DFT results

| Crystal | Space group | Case | Theory | Remark | Result |
|---|---|---|---|---|---|
| bond-breaking step that turns adsorbed CH$_{3}$CH$_{2}$CH$_{3}$ into adsorbed CH$_{3}$CHCH$_{3}$ plus hydrogen adatom on N/Ti-terminated TiN(100) | - | - | r2SCAN+rVV10//rev-vdW-DF2 | not checked against measurements | reaction energy (each species adsorbed separately) 0.82 eV |
| Mo | Im$\bar{3}$m | (111) biaxial tension, equal in-plane strains, zero out-of-plane normal stress | RPBE | past the first instability in r2SCAN | mean in-plane true stress (at 18% biaxial strain) 35.6 GPa; mean in-plane true stress (at 20% biaxial strain) 35.6 GPa; mean in-plane true stress (at 22% biaxial strain) 35.4 GPa; mean in-plane true stress (at 24% biaxial strain) 34.8 GPa |
| Au ad-cluster of 2 atoms on Cu(100) | - | prior to any reaction with the substrate | RPBE | the same calculation in r2SCAN+rVV10 missed its lab check | energy of the heaped or upright form less the flat-lying form 1.16 eV |
| amorphous SiO2 with 4.1 OH per nm² | - | reaction O-[C4H12NSi]* + Ru(EtCp)2 → O-Ru(EtCp)* + [C4H12NSi]EtCp (Ru(EtCp)2 = bis(ethylcyclopentadienyl)ruthenium) at a full inhibitor layer of bis(dimethylamino)dimethylsilane (bound by SiMe2(NMe2)2 + H* → SiC4H12N* + C2H7N; 2.1 per nm²), less one molecule per cell,, 1.45 nm² cell | r2SCAN+rVV10 | an unconfirmed saddle; one patch of a glass that a learned potential made; the reference layer relaxed to a lower form; the slab has a lower form | reacting Si-C distance at the transition state 2.11 Å; reacting Ru-O distance at the transition state 2.76 Å; reacting Si-O distance at the transition state 1.92 Å; reacting Ru-C distance at the transition state (shortest of 5) 2.17 Å; reacting Ru-C distance at the transition state (longest of 5) 2.59 Å |
| a-InGaZnO$_{4}$ obtained at a quenching rate of 3 K ps⁻¹ | - | In atom (with a share of the trapped electrons; neighbours O at 2.09, 2.13, 2.16, 2.23 and 2.38 Å; nearest metal In at 2.88 Å; 2.01 Å from the defect) at an O vacancy (charge 0; the missing O was bonded to 3 In; nearest metals In at 1.9 Å, In at 2.0 Å, In at 2.1 Å, Zn at 2.9 Å and Ga at 3.4 Å) | LAK ΔSCF on r2SCAN geometries | not checked against measurements; a learned potential made the glass | core-level In 3d binding-energy shift (relative to its element's mean in the defect-free film) -0.42 eV |
| the reaction Ir(CH2CHCH2)(CO)3(g) → Ir(s) + 1/2 CH3CHCH2(g) + 1/2 CH2CCH2(g) + 3 CO(g) | - | - | RPBE//rev-vdW-DF2 | this method missed its lab check, putting depositions too far uphill | electronic reaction energy 2.17 eV; reaction free energy with each gas at 1 bar (200 °C) -0.10 eV; reaction free energy with each gas at 1 bar (300 °C) -0.54 eV; reaction free energy with each gas at 1 bar (400 °C) -0.96 eV |
| oxygen vacancy with 2 incorporated hydrogen atoms near the interface of amorphous HfO$_{2}$ on amorphous In$_{3}$GaZn$_{2}$O$_{8}$ | - | 0.1 Å deep in a-HfO$_{2}$, measured from interface 1 | HISS | one site in one model; a lower structure may be missing; the passivant doesn't stay bonded at the defect; not checked against measurements | binding energy (positive if bound) relative to 2 free H atoms (charge +2 before and after) 4.89 eV; binding energy (positive if bound) relative to 2 free H atoms (Fermi level at the CBM of amorphous In3GaZn2O8) 4.89 eV |
| Sc(CH3NC(CH3)NCH2)Cp2 adsorbed on Sc/Si-terminated ScSi(010) (axes c < a < b) | - | - | RPBE//rev-vdW-DF2 | the same calculation in rev-vdW-DF2 missed its lab check; the program warned about an electronic state | formation energy (against Sc(s), CH4(g), NH3(g) and H2(g)) 15.58 eV |
| AlH(CH$_{3}$)$_{2}$* on Al-terminated Al$_{3}$Ta(110) | - | - | r2SCAN+rVV10//rev-vdW-DF2 | the same calculation in rev-vdW-DF2 missed its lab check on binding energies | harmonic free energy of adsorption at 10 Pa (200 °C) -0.54 eV; harmonic free energy of adsorption at 10 Pa (300 °C) -0.25 eV; harmonic free energy of adsorption at 10 Pa (400 °C) 0.03 eV |
| gaseous IrO2⁻ | - | singlet, anion of: iridium dioxide | ωB97X-D3(BJ) | - | Ir-O distance (center to ligand) 1.706 Å; O-Ir-O angle 179 degrees |
| hydrogen-terminated 4H-SiC(0001) surface | - | reaction NH3(g) + H* → NH2* + H2(g) (exchange with a surface group; the two bonds swap partners) at a surface Si atom, A = 0.98 nm² per surface cell | ωB97M-V//r2SCAN+rVV10 with a CCSD(T) cluster correction | not checked against measurements | adsorption energy before reaction (negative if bound) -0.11 eV; reaction energy (from the separated reactants to the separated products) -0.52 eV; reaction energy (from the separated reactants to the adsorbed products, before desorption) -0.58 eV; desorption energy of the gaseous product 0.05 eV |
| gas-phase bond fission of CF$_{2}$BrI yielding CF$_{2}$Br + I | - | - | ωB97M-V//ωB97X-D3(BJ) | not checked against measurements | bond dissociation energy at 0 K 2.02 eV |
| free-standing TiO$_{2}$(110) thin film (rutile, P42/mnm, 4 cation layers) | - | uncapped, lattice free to relax in plane, pre-relaxation areas | r2SCAN on r2SCAN+rVV10 geometries | not checked against measurements; these methods wrongly put other TiO2 phases below rutile | energy relative to the bulk rutile (P42/mnm) phase 176.5 meV per cation |
| (0001) surface of graphite | - | one impact of a neutral 5 eV Ar atom, approach at 45° from perpendicular, extrapolated incoming path passing two first-layer C atoms at 1.42 and 0.43 Å, target temperature 0 K, depth increasing inward from the highest host atom | r2SCAN molecular dynamics | the total energy wasn't well conserved; one trajectory, not a mean | kinetic energy of the slab (at 1.3 fs) 0.00 eV; kinetic energy of the slab (at 15.6 fs) 0.01 eV; kinetic energy of the slab (at 28.6 fs) 0.08 eV; kinetic energy of the slab (at 44.2 fs) 0.58 eV; kinetic energy of the slab (at 62.4 fs) 0.94 eV; kinetic energy of the slab (at 80.6 fs) 0.99 eV |
| Pt | Fm$\bar{3}$m | coherent (111) twin boundary, normal strain of +3% across the plane (positive = tensile), σ$_{⊥}$ held at the resulting value and its work included | DFT (r2SCAN) | rough | expansion normal to the fault 0.05 Å |
| a-HfO$_{2}$ with an OH site density of 6.7 sites/nm² | - | (cyclopentadienyl)tris(dimethylamido)hafnium adsorbed on a full inhibitor layer of benzenethiol (bound by PhSH + OH* → C6H5S* + H2O; 4.2 per nm²), less one molecule per cell,, 1.19 nm² surface unit cell, gas-phase pressure of 10 Pa | transition-state theory on ωB97M-V//r2SCAN+rVV10 | not checked against measurements; one patch of a glass that a learned potential made; with estimated vibrations | log10 of the equilibrium fractional coverage by the intact molecule, ignoring reactions (250 °C) -5.6 |
| non-crystalline In–Ga–Zn oxide with [In]:[Ga]:[Zn] = 1:1:4 | - | 17 O atoms (those within 4 Å of the defect) at an O vacancy holding two H (charge 0; as two H on metals; the missing O was bonded to 1 Ga and 2 Zn; nearest metals Zn at 1.8 Å, Zn at 1.9 Å, Ga at 2.4 Å, Zn at 3.3 Å and Ga at 3.3 Å) | DFT (r2SCAN) | not checked against measurements; a learned potential made the glass | mean initial-state O 1s binding-energy shift (relative to the same atoms without the defect) 0.01 eV |
| gaseous CF2BrCF2Br | - | name: 1,2-dibromotetrafluoroethane | ωB97M-V//ωB97X-D3(BJ) | - | Br 4p share of the extra electron's orbital in the relaxed anion 48 %; C 2p share of the extra electron's orbital in the relaxed anion 27 %; F 2p share of the extra electron's orbital in the relaxed anion 8 %; C 2s share of the extra electron's orbital in the relaxed anion 8 %; share of the extra electron's orbital in the relaxed anion that lies outside the free atoms' occupied shells 6 %; root-mean-square radius of the extra electron's orbital in the relaxed anion 2.3 Å |
| aqueous cleavage of the Si-F bond of Si(OSiH3)3-F (a cluster model of fluorinated SiO2) by acid hydrolysis with H3O⁺ | - | 3 additional explicit H₂O, etchant at 1 mol L⁻¹, associative reaction path | ωB97M-V/SMD//B3LYP-D4 | this method missed its lab check; probably too high, as the hydronium must stay beside the bond | Gibbs energy barrier at 25 °C (largest rise from the reactants or any minimum reached first) 108.6 kJ/mol; log10 of the Eyring rate per bond in s⁻¹ (25 °C, 1 mol/L of etchant) -6.2; log10 of the second-order Eyring rate constant per bond in L mol⁻¹ s⁻¹ (25 °C, dilute limit) -6.2 |
| zinc-blende GaSb | F-43m | interstitial Mo | r2SCAN+rVV10 | this charge state isn't settled | Bader charge of the Mo atom (defect charge +2) 0.51 e |
| the gas-phase ligand exchange Cu(dmap)2 + SiH2Cl2 → Cu(dmap)Cl + SiH2ClOCH(CH2N(CH3)2)(CH3) | - | dmap: 1-dimethylamino-2-propoxide | PBE0-D3(BJ)//ωB97X-D3(BJ) | not checked against measurements; the saddle lies below the separated products | activation enthalpy at 298 K (from separated reactants, doublet path) -50.1 kJ/mol |
| H atom transfer from adsorbed RuHCl₃ to the Al-terminated RuAl(100) surface, leaving RuCl₃* | - | - | harmonic transition-state theory on optB88-vdW//rev-vdW-DF2 | the same calculation in rev-vdW-DF2 missed its lab check on barriers; a bond is so stretched that an adsorbate may be little more than its pieces | log10 of the backward rate constant in s⁻¹ (300 °C, per site at unit coverages) 7.9 |
| gas-phase dissociation InBr3(NHMe2)⁺ (in loosely held pieces) → InBr3⁺ + HNMe2 | - | - | ωB97M-V//ωB97X-D3(BJ) | not checked against measurements | dissociation energy at 0 K 2.52 eV |
| c-Si | - | Zn on a lattice site paired with Ge on a lattice site, charge +1, spin 3/2, about C3v symmetry, nucleus: Ge with 3 Si at 2.39 Å and 1 Zn at 2.49 Å, part of the defect, 2.49 Å from the atom with the most spin | PBEsol on HSE06 geometries | the ground state is unsure; probably depends on the cell's size; sensitive to the k-mesh; the isotropic part lacks core polarization | isotropic ⁷³Ge hyperfine coupling a -6.00 MHz; axial ⁷³Ge hyperfine coupling b (A∥ = a + 2b) -2.95 MHz |